| crystal | system | method | remark | theoretical initial thin-slab band gap including surface states [eV] | E_HOMO − E_vac of the slab before reaction [eV] | vacuum-referenced lowest unoccupied eigenvalue of the slab prior to the step [eV] | theoretical thin-slab bandgap (transition state, surface states included) [eV] | theoretical electronic gap of the thin product slab (surface states included, no gas-phase products present) [eV] | highest occupied energy level of the slab relative to vacuum after the reaction step and removal of any gaseous product [eV] |
|---|---|---|---|---|---|---|---|---|---|
| (110)-oriented silicon in which every top surface atom carries one H atom | etch step (*Si)(*SiH)2SiH + HCl(g) → (*Si)(*SiH)2SiCl + H2(g) (HCl replacing H), A_cell = 1.25 nm² | HSE06-D3(BJ)//r2SCAN+rVV10 | its k-points omit Γ, so the gap may be too wide | 2.51 | -5.54 | -3.03 | 2.42 | 2.52 | -5.71 |